DFT results

crystal	space group	functional	calculated band gap [eV]
ordered AlP0.5As0.5	R3m, No. 160	PBE0@PBE	2.7
ordered In0.5Ga0.5P3O9	P1, No. 1	LDA	4.4